Q: What does GGA-PBEsol give for HfNb3C2N2 (P3m1) (remark: doubtful: the average over energy may be far from the value at the Fermi level itself, and can even change the other way)?
A: The density of states within about 0.2 eV of the Fermi level is 0.439 states/eV per atom.

Q: What does optPBE-vdW give for CaNi3B (P4mm)?
A: The density of states within about 0.2 eV of the Fermi level is 0.511 states/eV per atom.

Q: What does HSE06 hybrid DFT give for Sr2BiCl2 (No. 139)?
A: The density of states within about 0.2 eV of the Fermi level is 0.186 states/eV per atom, the elastic constant C11 is 33.23 GPa, the elastic constant C12 is 40.12 GPa, the elastic constant C13 is 12.36 GPa, the elastic constant C33 is 58.40 GPa and the elastic constant C44 is 4.14 GPa.

Task: estimate the AM05 result for Zr4PdAg (Cmmm) (on the lattice of Zr4PdCu).
Answer: density of states within about 0.2 eV of the Fermi level 0.575 states/eV per atom

Q: What does HSE06 hybrid DFT give for BaScNi2Si2 (No. 99)?
A: The density of states within about 0.2 eV of the Fermi level is 0.518 states/eV per atom, the shear modulus (Hill average) is 23.02 GPa, the Young's modulus (Hill average) is 58.44 GPa, the elastic constant C11 is 121.2 GPa, the elastic constant C12 is 17.08 GPa and the elastic constant C13 is 38.53 GPa.

Task: estimate the MS-PBEl result for 3R-TaS2 (R3m) (+2% biaxial strain in the (0001) plane).
Answer: density of states within about 0.2 eV of the Fermi level 0.804 states/eV per atom and mean Fermi velocity 2.505 10⁵ m/s

Task: estimate the DFT-LDA result for Sn2PbSi (No. 122) (uniaxially strained by +2% along [110]).
Answer: density of states within about 0.2 eV of the Fermi level 0.105 states/eV per atom

Task: estimate the GGA-PBEsol result for Mn2GaSi (No. 123).
Answer: density of states within about 0.2 eV of the Fermi level 0.661 states/eV per atom, mean Fermi velocity 3.682 10⁵ m/s, spin polarisation near the Fermi level -47.85 %, shear modulus (Hill average) 66.35 GPa, Young's modulus (Hill average) 176.4 GPa and elastic constant C11 314.8 GPa

Q: What does SCAN+rVV10 give for Pd3In2 (I4/mmm)?
A: The density of states within about 0.2 eV of the Fermi level is 0.325 states/eV per atom.

Q: What does HISS give for Ti4C2SnP (No. 187)?
A: The density of states within about 0.2 eV of the Fermi level is 0.238 states/eV per atom.

Task: estimate the HSE06 hybrid DFT result for Sc6Ga2N (Fm-3m) (+1% biaxial strain in the (001) plane, other dimensions held).
Answer: density of states within about 0.2 eV of the Fermi level 0.787 states/eV per atom

Q: What does optPBE-vdW give for Ti2AlSiGe (Imm2) (on the lattice of Hf2AlSiGe)?
A: The density of states within about 0.2 eV of the Fermi level is 0.716 states/eV per atom.

Q: What does PBEsol+SOC give for RbReCl6 (No. 148)?
A: The density of states within about 0.2 eV of the Fermi level is 0.522 states/eV per atom, the largest spin moment on one atom is 1.378 μB and the largest orbital moment on one atom, in size is 0.327 μB.

Q: What does optPBE-vdW give for CdSc4C2S (P-6m2) (on the lattice of MgSc4C2S)?
A: The density of states within about 0.2 eV of the Fermi level is 0.577 states/eV per atom.

Q: What does DFT-LDA give for Cu3PSe4 (copper selenophosphate) (No. 215) (+1% biaxial strain parallel to (001), zero out-of-plane strain)?
A: The density of states within about 0.2 eV of the Fermi level is 0.394 states/eV per atom.

Q: What does HSE06 hybrid DFT give for Zr2TaAuN (P4/mmm)?
A: The density of states within about 0.2 eV of the Fermi level is 0.339 states/eV per atom.